First-principles data

r2SCAN gives monoclinic NaBaBO3 (C2/m, monoclinic) a square root of the a-axis mean-square displacement of B at 298 K of 0.080 Å, a u_rms(B) along b at 298 K of 0.086 Å, a 298 K rms displacement ⟨u_c²⟩^(1/2) of boron atoms of 0.091 Å, a square root of the a-axis mean-square displacement of O at 298 K of 0.090 Å, a u_rms(O) along b at 298 K of 0.093 Å and a 298 K rms displacement ⟨u_c²⟩^(1/2) of oxygen atoms of 0.142 Å.
r2SCAN gives orthorhombic CuPSe (Pnma, orthorhombic) a square root of the a-axis mean-square displacement of Se at 298 K of 0.085 Å, a u_rms(Se) along b at 298 K of 0.100 Å and a 298 K rms displacement ⟨u_c²⟩^(1/2) of selenium atoms of 0.093 Å.
r2SCAN predicts that tetragonal Ca2NiN2 (I4/mmm, tetragonal) has a 298 K rms displacement ⟨u_c²⟩^(1/2) of calcium atoms of 0.077 Å, a u_rms,⊥c(Ca, 298 K) of 0.078 Å, a 298 K rms displacement ⟨u_c²⟩^(1/2) of nickel atoms of 0.067 Å, a u_rms,⊥c(Ni, 298 K) of 0.083 Å, a 298 K rms displacement ⟨u_c²⟩^(1/2) of nitrogen atoms of 0.073 Å and a u_rms,⊥c(N, 298 K) of 0.087 Å.
r2SCAN gives monoclinic Ni3PtSi4 (P21/m, monoclinic) a square root of the a-axis mean-square displacement of Si at 298 K of 0.071 Å, a u_rms(Si) along b at 298 K of 0.070 Å and a 298 K rms displacement ⟨u_c²⟩^(1/2) of silicon atoms of 0.072 Å.
r2SCAN+U gives tetragonal FeIn(AsO4)2 (I-4m2, tetragonal) a 298 K rms displacement ⟨u_c²⟩^(1/2) of oxygen atoms of 0.080 Å and a u_rms,⊥c(O, 298 K) of 0.099 Å.
r2SCAN gives BaGaSnH (P3m1) a 298 K rms displacement ⟨u_c²⟩^(1/2) of barium atoms of 0.113 Å, a u_rms,⊥c(Ba, 298 K) of 0.100 Å, a 298 K rms displacement ⟨u_c²⟩^(1/2) of gallium atoms of 0.115 Å, a u_rms,⊥c(Ga, 298 K) of 0.095 Å, a 298 K rms displacement ⟨u_c²⟩^(1/2) of tin atoms of 0.108 Å and a u_rms,⊥c(Sn, 298 K) of 0.091 Å.
r2SCAN+rVV10 predicts that monoclinic USb2O6 (C2/m, monoclinic) has a square root of the a-axis mean-square displacement of U at 298 K of 0.079 Å, a u_rms(U) along b at 298 K of 0.062 Å, a 298 K rms displacement ⟨u_c²⟩^(1/2) of uranium atoms of 0.096 Å, a square root of the a-axis mean-square displacement of Sb at 298 K of 0.078 Å, a u_rms(Sb) along b at 298 K of 0.078 Å and a 298 K rms displacement ⟨u_c²⟩^(1/2) of antimony atoms of 0.092 Å.
r2SCAN gives orthorhombic Pd2In (Pnma, orthorhombic) a square root of the a-axis mean-square displacement of Pd at 298 K of 0.094 Å, a u_rms(Pd) along b at 298 K of 0.088 Å, a 298 K rms displacement ⟨u_c²⟩^(1/2) of palladium atoms of 0.091 Å, a square root of the a-axis mean-square displacement of In at 298 K of 0.092 Å, a u_rms(In) along b at 298 K of 0.085 Å and a 298 K rms displacement ⟨u_c²⟩^(1/2) of indium atoms of 0.085 Å.
r2SCAN gives tetragonal HoBi2O4Cl (P4/mmm, tetragonal) a 298 K rms displacement ⟨u_c²⟩^(1/2) of chlorine atoms of 0.136 Å and a u_rms,⊥c(Cl, 298 K) of 0.127 Å.
r2SCAN gives Sm2OS2 (P21/c) a square root of the a-axis mean-square displacement of S at 298 K of 0.087 Å, a u_rms(S) along b at 298 K of 0.086 Å and a 298 K rms displacement ⟨u_c²⟩^(1/2) of sulfur atoms of 0.087 Å.
r2SCAN predicts that Y3Co2Ge3 (Cmcm) has a square root of the a-axis mean-square displacement of Ge at 298 K of 0.069 Å, a u_rms(Ge) along b at 298 K of 0.083 Å and a 298 K rms displacement ⟨u_c²⟩^(1/2) of germanium atoms of 0.076 Å.
r2SCAN predicts that rhombohedral Y2Zn17 (R-3m, rhombohedral) has a 298 K rms displacement ⟨u_c²⟩^(1/2) of yttrium atoms of 0.079 Å, a u_rms,⊥c(Y, 298 K) of 0.078 Å, a 298 K rms displacement ⟨u_c²⟩^(1/2) of zinc atoms of 0.090 Å and a u_rms,⊥c(Zn, 298 K) of 0.097 Å.
r2SCAN+rVV10 predicts that monoclinic Cs3AlTe3 (P21/c, monoclinic) has a square root of the a-axis mean-square displacement of Cs at 298 K of 0.196 Å, a u_rms(Cs) along b at 298 K of 0.211 Å, a 298 K rms displacement ⟨u_c²⟩^(1/2) of cesium atoms of 0.193 Å, a square root of the a-axis mean-square displacement of Al at 298 K of 0.149 Å, a u_rms(Al) along b at 298 K of 0.149 Å and a 298 K rms displacement ⟨u_c²⟩^(1/2) of aluminum atoms of 0.148 Å.
r2SCAN+rVV10 predicts that MgZrSe3 (P21/m) has a square root of the a-axis mean-square displacement of Se at 298 K of 0.099 Å, a u_rms(Se) along b at 298 K of 0.095 Å and a 298 K rms displacement ⟨u_c²⟩^(1/2) of selenium atoms of 0.102 Å.
r2SCAN+U gives tetragonal Mg6ZnMnO8 (P4/mmm, tetragonal) a 298 K rms displacement ⟨u_c²⟩^(1/2) of magnesium atoms of 0.066 Å, a u_rms,⊥c(Mg, 298 K) of 0.067 Å, a 298 K rms displacement ⟨u_c²⟩^(1/2) of zinc atoms of 0.062 Å, a u_rms,⊥c(Zn, 298 K) of 0.069 Å, a 298 K rms displacement ⟨u_c²⟩^(1/2) of manganese atoms of 0.065 Å and a u_rms,⊥c(Mn, 298 K) of 0.061 Å.
r2SCAN gives orthorhombic perovskite NdGaO3 a square root of the a-axis mean-square displacement of Nd at 298 K of 0.069 Å, a u_rms(Nd) along b at 298 K of 0.065 Å, a 298 K rms displacement ⟨u_c²⟩^(1/2) of neodymium atoms of 0.067 Å, a square root of the a-axis mean-square displacement of Ga at 298 K of 0.060 Å, a u_rms(Ga) along b at 298 K of 0.058 Å and a 298 K rms displacement ⟨u_c²⟩^(1/2) of gallium atoms of 0.059 Å.
r2SCAN predicts that orthorhombic BaCuF4 (Cmc21, orthorhombic) has a square root of the a-axis mean-square displacement of Ba at 298 K of 0.092 Å, a u_rms(Ba) along b at 298 K of 0.106 Å, a 298 K rms displacement ⟨u_c²⟩^(1/2) of barium atoms of 0.105 Å, a square root of the a-axis mean-square displacement of Cu at 298 K of 0.102 Å, a u_rms(Cu) along b at 298 K of 0.087 Å and a 298 K rms displacement ⟨u_c²⟩^(1/2) of copper atoms of 0.084 Å.
r2SCAN predicts that tetragonal Ag6GeO4(SeO4) (I41/amd, tetragonal) has a 298 K rms displacement ⟨u_c²⟩^(1/2) of oxygen atoms of 0.127 Å and a u_rms,⊥c(O, 298 K) of 0.120 Å.
r2SCAN predicts that monoclinic AgScW2O8 (C2/c, monoclinic) has a square root of the a-axis mean-square displacement of Ag at 298 K of 0.098 Å, a u_rms(Ag) along b at 298 K of 0.113 Å, a 298 K rms displacement ⟨u_c²⟩^(1/2) of silver atoms of 0.098 Å, a square root of the a-axis mean-square displacement of Sc at 298 K of 0.075 Å, a u_rms(Sc) along b at 298 K of 0.086 Å and a 298 K rms displacement ⟨u_c²⟩^(1/2) of scandium atoms of 0.076 Å.
r2SCAN+rVV10 predicts that Cu2CdGeTe2Se2 (C2) has a square root of the a-axis mean-square displacement of Ge at 298 K of 0.101 Å, a u_rms(Ge) along b at 298 K of 0.104 Å, a 298 K rms displacement ⟨u_c²⟩^(1/2) of germanium atoms of 0.104 Å, a square root of the a-axis mean-square displacement of Te at 298 K of 0.114 Å, a u_rms(Te) along b at 298 K of 0.111 Å and a 298 K rms displacement ⟨u_c²⟩^(1/2) of tellurium atoms of 0.109 Å.
r2SCAN+rVV10 gives orthorhombic Cs2Sn2O3 (Pnma, orthorhombic) a square root of the a-axis mean-square displacement of Cs at 298 K of 0.157 Å, a u_rms(Cs) along b at 298 K of 0.146 Å, a 298 K rms displacement ⟨u_c²⟩^(1/2) of cesium atoms of 0.153 Å, a square root of the a-axis mean-square displacement of Sn at 298 K of 0.135 Å, a u_rms(Sn) along b at 298 K of 0.110 Å and a 298 K rms displacement ⟨u_c²⟩^(1/2) of tin atoms of 0.120 Å.
r2SCAN+rVV10 gives Ag2CuTaTe4 (P-42m) a 298 K rms displacement ⟨u_c²⟩^(1/2) of tellurium atoms of 0.123 Å and a u_rms,⊥c(Te, 298 K) of 0.127 Å.
r2SCAN predicts that GaNbO4 (P2/c) has a square root of the a-axis mean-square displacement of Ga at 298 K of 0.065 Å, a u_rms(Ga) along b at 298 K of 0.068 Å, a 298 K rms displacement ⟨u_c²⟩^(1/2) of gallium atoms of 0.061 Å, a square root of the a-axis mean-square displacement of Nb at 298 K of 0.061 Å, a u_rms(Nb) along b at 298 K of 0.060 Å and a 298 K rms displacement ⟨u_c²⟩^(1/2) of niobium atoms of 0.056 Å.
r2SCAN+rVV10 gives monoclinic BaAgScTe3 (P21/m, monoclinic) a square root of the a-axis mean-square displacement of Ag at 298 K of 0.158 Å, a u_rms(Ag) along b at 298 K of 0.132 Å, a 298 K rms displacement ⟨u_c²⟩^(1/2) of silver atoms of 0.127 Å, a square root of the a-axis mean-square displacement of Ba at 298 K of 0.121 Å, a u_rms(Ba) along b at 298 K of 0.096 Å and a 298 K rms displacement ⟨u_c²⟩^(1/2) of barium atoms of 0.118 Å.